Computed values

At the r2SCAN meta-GGA level, Ti2MoGa in P4/mmm (on the lattice of Ti2MoAl) shows an average nearest-neighbor distance of 2.738 Å and an average of the 14 shortest interatomic distances from the Ga site of 2.959 Å.
According to r2SCAN+D3(BJ), orthorhombic CSi in Cmmm (+4.5% shear strain between [010] and [100]) has an average nearest-neighbor distance of 1.621 Å, a smallest first-neighbour distance of carbon of 1.370 Å and a longest C–neighbour distance in the first coordination sphere of 1.370 Å.
According to r2SCAN meta-GGA, HfCoP in P-62m (on the lattice of NbCoP) has an average nearest-neighbor distance of 2.380 Å and an average of the 15 shortest interatomic distances from the Hf site of 2.811 Å.
At the r2SCAN meta-GGA level, rhombohedral Cs<sub>3</sub>CuRb<sub>2</sub>Sb<sub>2</sub> in R-3m (+3% shear strain between [0001] and [11-20]) shows an average nearest-neighbor distance of 3.291 Å, a smallest first-neighbour distance of cesium of 3.707 Å and a longest Cs–neighbour distance in the first coordination sphere of 4.614 Å.
At the r2SCAN meta-GGA level, alpha-NbPd<sub>3</sub> (+1.8% shear strain between [110] and [001]) shows an average nearest-neighbor distance of 2.756 Å, a smallest first-neighbour distance of palladium of 2.755 Å and a longest Pd–neighbour distance in the first coordination sphere of 2.817 Å.
According to r2SCAN meta-GGA, InAl3As2SbP in Pm (on the lattice of InGa3As2SbP) has an average nearest-neighbor distance of 2.470 Å and an average of the 4 shortest interatomic distances from the Al site of 2.509 Å.
According to r2SCAN meta-GGA, rhombohedral GaIn<sub>4</sub>P<sub>3</sub>Sb<sub>2</sub> in R3m (+1.6% biaxial strain in the (11-20) plane, other dimensions held) has an average nearest-neighbor distance of 2.616 Å, a smallest first-neighbour distance of antimony of 2.686 Å and a longest Sb–neighbour distance in the first coordination sphere of 2.863 Å.
According to r2SCAN meta-GGA, hexagonal Al<sub>6</sub>CoSi<sub>2</sub> in P-62m (on the lattice of CoGa2Al6) has an average nearest-neighbor distance of 2.514 Å and an average of the 9 shortest interatomic distances from the Si site of 2.712 Å.
According to DFT (PBEsol), Hf2ZrVN4 in P4mm (on the lattice of Hf2ZrTiN4) has an average nearest-neighbor distance of 2.160 Å and an average of the 6 shortest interatomic distances from the V site of 2.214 Å.
At the r2SCAN meta-GGA level, hexagonal PdScSi in P6<sub>3</sub>/mmc (on the lattice of LaPdSi) shows an average nearest-neighbor distance of 2.723 Å and an average of the 12 shortest interatomic distances from the Sc site of 3.273 Å.
At the r2SCAN meta-GGA level, rhombohedral Co<sub>3</sub>GaMg<sub>2</sub> in R-3m (+2% biaxial strain in the (0001) plane, other dimensions held) shows an average nearest-neighbor distance of 2.614 Å, a smallest first-neighbour distance of gallium of 2.474 Å and a longest Ga–neighbour distance in the first coordination sphere of 2.474 Å.
According to r2SCAN meta-GGA, rhombohedral GeInTe<sub>2</sub> in R-3m (+1% uniaxial strain along [1-100], other dimensions held) has an average nearest-neighbor distance of 3.031 Å, a smallest first-neighbour distance of tellurium of 3.007 Å and a longest Te–neighbour distance in the first coordination sphere of 3.123 Å.